Computed values

Calculations on trigonal GaAlP<sub>2</sub> in P3m1 with GGA-PBEsol yield a static dielectric constant ε<sub>0</sub> of 11.6. Calculations on cubic Ba<sub>2</sub>TiSnO<sub>6</sub> in Fm-3m with GGA-PBEsol yield a static dielectric constant ε<sub>0</sub> of 30.9. Calculations on trigonal YScGaN<sub>3</sub> in P3m1 with r2SCAN+D3(BJ) yield a static dielectric constant ε<sub>0</sub> of 46.7. With GGA-PBEsol, we obtain for cubic Ba<sub>2</sub>ZrSnO<sub>6</sub> in Fm-3m (on the lattice of Ba2TiSnO6) a static dielectric constant ε<sub>0</sub> of 21.8. Calculations on beta-HfNCl (+1% biaxial strain in the (0001) plane) with PBE+D3(BJ) yield a static dielectric constant ε<sub>0</sub> of 11.0. Calculations on rhombohedral YAlO<sub>3</sub> in R32 with GGA-PBE yield a static dielectric constant ε<sub>0</sub> of 18.9. In the lab, YAlO3 (Pnma) shows a static permittivity of 16 (300 K, at 10 GHz). Calculations on TiSi3O8 in Cmmm (on the lattice of GeSi3O8) with GGA-PBEsol yield a static dielectric constant ε<sub>0</sub> of 20.8. With GGA-PBEsol, we obtain for low quartz (SiO<sub>2</sub>) (-1% biaxial strain in the (0001) plane) a static dielectric constant ε<sub>0</sub> of 4.7. In experiments on unstrained SiO2 (quartz, P3121), the static permittivity is 4.5 (at 1.8 GHz).